Computed values

At the DFT (r2SCAN) level, Al2CaO4 in P21, no. 4 shows a refractive index with the optical electric field at polar angle 22° from the z-axis and azimuthal angle 180° from the x-axis of 1.663 and a refractive index with the optical electric field at polar angle 68° from the z-axis and azimuthal angle 0° from the x-axis of 1.677.
According to r2SCAN + spin-orbit coupling, Co15Mn2Sc2 in R-3m, no. 166 has a magnetocrystalline anisotropy constant of 0.68 MJ/m³, a MCA energy of 0.058 meV per magnetic atom, a magnetocrystalline anisotropy field μ₀H_A of 1.1 T, a magnetic hardness parameter of 0.59 and a theoretical maximum energy product of 480 kJ/m³.
At the DFT (r2SCAN) level, Ba3AgAl in P21/m shows a net magnetization of 0.00 μB per atom.
According to r2SCAN with HSE06 band edges, a vanadium-on-Y antisite in scheelite-type VYO4 (in the growth limit that most favours this defect) has a defect formation energy at mid-gap of 1.62 eV.
According to DFT (r2SCAN), the 193Ir Mössbauer spectrum of Ir4Co5 in I4/mmm, no. 139 has an Ir quadrupole splitting of -0.27 mm/s, an EFG Vzz (Ir) of -1.66 ×10²¹ V/m² and an Ir-site field-gradient asymmetry parameter of 0.50.
According to DFT (r2SCAN), Zn2Au2Cu2Pd in C2/m, no. 12 has an EFG Vzz (Au) of 8.03 ×10²¹ V/m², an Au-site field-gradient asymmetry parameter of 0.98, an Au quadrupolar coupling magnitude of 106 MHz and a highest Au NQR frequency of 61.0 MHz.
At the r2SCAN with HSE06 band edges level, Sb on Sn's site in In2SnO5 in Cmcm (in the growth that favours it most) shows a defect formation energy at mid-gap of -1.36 eV.
At the r2SCAN with HSE06 band edges level, Bi on W's site in Bi2W2O9 in Pbcn (in the growth that favours it most) shows a defect formation energy at mid-gap of 3.15 eV.
According to DFT (r2SCAN), Ga5Pt4La2 in Fmmm, no. 69 has an EFG Vzz (Pt) of -11.4 ×10²¹ V/m² and a Pt-site field-gradient asymmetry parameter of 0.67.
At the r2SCAN+rVV10 level, AuYTe2 in R3m, no. 160 shows a one-dimensional r.m.s. amplitude of vibration of yttrium atoms at 0 K of 0.043 Å, a one-dimensional r.m.s. amplitude of vibration of gold atoms at 0 K of 0.042 Å and a one-dimensional r.m.s. amplitude of vibration of tellurium atoms at 0 K of 0.041 Å.
According to r2SCAN+rVV10, BaAgN in C2/m has a stiffness matrix element C46 of 0.0 GPa.
According to r2SCAN+rVV10 shifted to the HSE06 gap, C32H32N2O2 in P-1, no. 2 has a 589 nm refractive index of 2.68.
At the PBEsol on HSE06 bands level, electrons in ScAlN2 in Pmc21 (remark: Along at least one direction, the mobility isn't converged; The power factor isn't converged with the carriers' mesh of wavevectors) shows a drift mobility μd at T = 300 K of 77 cm²/(V s), a μw (300 K) of 58 cm²/(V s), a diffusivity at 300 K of 2.0 cm²/s and a momentum relaxation time at 300 K of 35 fs.
According to DFT (r2SCAN), Al2Y5Se2 in Cmce, no. 64 has an EFG Vzz (Al) of 1.18 ×10²¹ V/m², an Al-site field-gradient asymmetry parameter of 0.03, an Al quadrupolar coupling magnitude of 4.17 MHz, a highest Al NQR frequency of 1.25 MHz, an EFG Vzz (Se) of 2.38 ×10²¹ V/m² and a Se-site field-gradient asymmetry parameter of 0.21.
According to r2SCAN+rVV10, R-3m SrSn2As2(0001) on P3221 SiO2(10-10) has a minimum interfacial distance of 2.11 Å and an interfacial dipole shift of -0.49 eV.
According to r2SCAN+rVV10, a random solid solution of B0.946Ga0.054N in P63/mmc, no. 194 (remark: The cell didn't keep the structure that is given, since its layers have bonded to each other (one Ga-N contact between them has closed from 3.33 to 2.06 Å), so its values are those of a distorted form) has a formation energy from the elements of -1.30 eV/atom.
At the DFT (r2SCAN) level, Al2Au2Ba in I4/mmm, no. 139 shows an Au quadrupolar coupling magnitude of 151 MHz and a highest Au NQR frequency of 75.7 MHz.
At the DFT (r2SCAN) level, In2PdBa8 in C2/m, no. 12 shows an In quadrupolar coupling magnitude of 107 MHz and a highest In NQR frequency of 16.4 MHz.
At the DFT (r2SCAN) level, Sn3GaIr4Y2 in P-4m2, no. 115 shows a shear elastic modulus of 13.9 GPa, an E of 40.5 GPa and a universal anisotropy index A^U of 4.3.
According to r2SCAN+rVV10 shifted to the HSE06 gap, HfCe2Cs2S6 in C2/m, no. 12 has a n(0) of 2.03, a high-frequency dielectric constant ε∞ of 4.13, a 589 nm refractive index of 2.09, a Δn(λ → ∞) of 0.116, a double refraction for 589 nm light of 0.140 and an Abbe number of 20.
According to DFT (r2SCAN), Ir3SrGe7 in R-3c, no. 167 has an EFG Vzz (Ir) of 6.94 ×10²¹ V/m² and an Ir-site field-gradient asymmetry parameter of 0.66.
At the r2SCAN + spin-orbit coupling level, RhMn5Ti6 in Immm, no. 71 shows a Rh orbital moment for magnetization along the a axis of 0.013 Bohr magnetons.
At the DFT (r2SCAN) level, Os4Tm5Ge10 in P4/mbm, no. 127 shows an EFG Vzz (Os) of -10.1 ×10²¹ V/m², an Os-site field-gradient asymmetry parameter of 0.52, an Os quadrupolar coupling magnitude of 209 MHz and a highest Os NQR frequency of 109 MHz.
According to r2SCAN with HSE06 band edges, a vacant O site in Hf3O3N2 in Cm, no. 8 (at (0.91, 0, 0.82), Wyckoff 2a) has a trap depth Ec − Et (−/2−) of 0.36 eV.